Task: estimate the SevenNet-0 (machine-learned potential) result for MgHgZn2Se4 (space group I-42m).
Answer: bulk modulus B 50 GPa